First-principles data

Compound  Symmetry  Method  Result  measured
monoclinic BNH  No. 8  r²SCAN+D4  density 1.59 g/cm³  -
Sb2Se3  C2/m  r²SCAN+rVV10  density 5.75 g/cm³; energy above competing phases 16 meV/atom; cohesive energy 3.01 eV/atom  Sb2Se3 (Pnma): density 5.81 g/cm³ (300 K), cohesive energy 2.82 eV per atom (heats of formation)
orthorhombic barium manganese oxide Ba$_{4}$Mn$_{3}$O$_{10}$  No. 64  r²SCAN+U  density 6.08 g/cm³; energy above competing phases -10 meV/atom  -
orthorhombic cadmium zinc arsenide CdZnAs$_{2}$  No. 29  r²SCAN+rVV10  density 6.38 g/cm³; energy above competing phases 32 meV/atom; cohesive energy 2.43 eV/atom  -
YGaSe3  R3m  r²SCAN+rVV10  density 4.99 g/cm³; energy above competing phases 62 meV/atom; cohesive energy 4.48 eV/atom  -
KBa3Ce3PaAs8  R-3m  r²SCAN  density 5.74 g/cm³; energy above competing phases 43 meV/atom; cohesive energy 4.38 eV/atom  -
trigonal ScMo$_{2}$C$_{2}$H  No. 164  r²SCAN  density 7.04 g/cm³; energy above competing phases -14 meV/atom; cohesive energy 5.90 eV/atom; states at Fermi level 0.41 per eV per atom  -
orthorhombic Tl$_{5}$SrTiNbSe$_{8}$  No. 18  r²SCAN+rVV10  density 6.59 g/cm³; energy above competing phases 26 meV/atom; cohesive energy 3.88 eV/atom  -
orthorhombic zinc tin selenide ZnSnSe$_{3}$  No. 20  r²SCAN+rVV10  density 5.25 g/cm³; energy above competing phases 41 meV/atom; cohesive energy 3.21 eV/atom  -
RhNbO4  I41md  r²SCAN  density 6.41 g/cm³; energy above competing phases 12 meV/atom; cohesive energy 5.94 eV/atom  -
tetragonal Th$_{5}$As$_{4}$Se  No. 87  GGA-PBEsol  density 9.80 g/cm³; energy above competing phases 1 meV/atom; states at Fermi level 0.62 per eV per atom  -
Ba4TiTa3O12  P4/mmm  r²SCAN  density 8.17 g/cm³; energy above competing phases 22 meV/atom; cohesive energy 6.77 eV/atom; states at Fermi level 0.23 per eV per atom  -
cubic ruthenium osmium silicide RuOs$_{3}$Si$_{4}$  No. 229  r²SCAN  density 12.94 g/cm³; energy above competing phases 28 meV/atom; cohesive energy 6.59 eV/atom; states at Fermi level 0.13 per eV per atom  -
rhombohedral Na$_{2}$YScSeS$_{3}$  No. 160  r²SCAN  density 3.34 g/cm³; energy above competing phases 15 meV/atom; cohesive energy 4.74 eV/atom  -
monoclinic sodium palladium phosphide Na$_{2}$Pd$_{5}$P$_{3}$  No. 15  r²SCAN  density 6.55 g/cm³; energy above competing phases 35 meV/atom; cohesive energy 3.81 eV/atom; states at Fermi level 0.25 per eV per atom  -
layered monoclinic germanium disulphide  -  r²SCAN+rVV10  density 2.93 g/cm³; energy above competing phases 8 meV/atom; cohesive energy 3.80 eV/atom  density 2.935 g/cm³ (α (high-temperature form)); GeS2 (phase not stated): cohesive energy 3.63 eV per atom (heats of formation)
orthorhombic ruthenium triiodide (RuI$_{3}$)  No. 59  r²SCAN+rVV10  density 6.05 g/cm³; energy above competing phases 5 meV/atom; cohesive energy 2.90 eV/atom  RuI3 (hexagonal, P63/mcm): density 6 g/cm³ (298 K)
hexagonal Ag-Zn-Al compound AgZnAl$_{4}$  No. 194  r²SCAN  density 4.88 g/cm³; energy above competing phases 25 meV/atom; cohesive energy 3.11 eV/atom; states at Fermi level 0.33 per eV per atom  -
murdochite-type Ni$_{6}$MnO$_{8}$  No. 225  r²SCAN+U+rVV10  density 6.20 g/cm³; energy above competing phases 7 meV/atom  -
tetragonal BiB$_{2}$S$_{4}$  No. 126  r²SCAN  density 4.29 g/cm³; energy above competing phases -7 meV/atom; cohesive energy 4.26 eV/atom  -
monoclinic Cu$_{2}$ZnGeTe$_{3}$S  No. 8  r²SCAN+rVV10  density 5.78 g/cm³; energy above competing phases 61 meV/atom; cohesive energy 3.34 eV/atom; states at Fermi level 0.01 per eV per atom  -
monoclinic sodium titanium selenide Na$_{2}$TiSe$_{3}$  No. 12  r²SCAN+rVV10  density 4.15 g/cm³; energy above competing phases -23 meV/atom; cohesive energy 3.90 eV/atom  -
PtSe  R-3m  rev-vdW-DF2  density 10.82 g/cm³; states at Fermi level 0.611 per eV per atom  -
monoclinic rubidium niobate (RbNbO$_{3}$)  No. 9  r²SCAN  density 4.85 g/cm³; energy above competing phases 39 meV/atom; cohesive energy 5.83 eV/atom  -
monoclinic yttrium tantalum germanide Y$_{2}$Ta$_{3}$Ge$_{4}$  No. 14  r²SCAN  density 10.03 g/cm³; energy above competing phases -44 meV/atom; cohesive energy 6.00 eV/atom; states at Fermi level 0.43 per eV per atom  -
rhombohedral zirconium beryllium boride Zr$_{3}$BeB$_{5}$  No. 155  r²SCAN  density 5.80 g/cm³; energy above competing phases 7 meV/atom; cohesive energy 6.69 eV/atom; states at Fermi level 0.19 per eV per atom  -
monoclinic lutetium molybdenum oxide Lu$_{2}$MoO$_{6}$  No. 15  r²SCAN+U  density 8.21 g/cm³; energy above competing phases -33 meV/atom  -
rhombohedral magnesium iron palladium oxide MgFe$_{2}$PdO$_{6}$  No. 146  r²SCAN+U  density 5.45 g/cm³; energy above competing phases 34 meV/atom  -
orthorhombic barium scandium germanide BaScGe$_{2}$  No. 63  GGA-PBEsol  density 5.15 g/cm³; energy above competing phases 168 meV/atom; states at Fermi level 0.46 per eV per atom  -
hexagonal lithium copper oxide LiCuO$_{2}$  No. 176  r²SCAN+U  density 2.93 g/cm³; energy above competing phases 79 meV/atom  -
cubic Ti-Au-Ga compound TiAuGa  No. 216  r²SCAN  density 9.44 g/cm³; energy above competing phases 17 meV/atom; cohesive energy 4.12 eV/atom  -
Tm4PtAl  F-43m  r²SCAN  density 10.09 g/cm³; energy above competing phases -14 meV/atom; states at Fermi level 0.86 per eV per atom  -